{"formula": "Bi₂Sr₃", "sg": "R3̄c", "xc": "HSE06 hybrid DFT", "calculated E_gap [eV]": 1.1}
{"formula": "Ni₆RhMn", "sg": "Fmmm", "xc": "GGA-PBEsol", "density of states within about 0.2 eV of the Fermi energy [states/eV per atom]": 1.485, "spin polarization near the Fermi level [%]": -29.87, "highest spin moment of any atom [Bohr magnetons]": 3.176}